Simulation summary

* gaseous MoF2(NH2), name: amidodifluoromolybdenum: PBE0-D3(BJ)//ωB97X-D3(BJ) (remark: not checked against measurements) vertical ionization energy 8.89 eV, ionization energy (adiabatic) 8.38 eV, vertical electron affinity 0.57 eV
* gaseous Rh(acac)(C4H6), name: (acetylacetonato)(butadiene)rhodium: ωB97M-V//ωB97X-D3(BJ) (remark: not checked against measurements) vertical ionization energy 7.45 eV, ionization energy (adiabatic) 7.17 eV, adiabatic EA 0.29 eV, first VDE of the corresponding monoanion 1.07 eV
* gaseous GaMe2(OH2), name: aquadimethylgallium: r2SCAN-D4//ωB97X-D3(BJ) (remark: not checked against measurements) vertical ionization energy 6.41 eV, ionization energy (adiabatic) 5.14 eV, vertical electron affinity 0.23 eV, AEA (anion consists of loosely bound fragments) 1.03 eV, vertical detachment energy of the anion (weakly bound fragments) 1.59 eV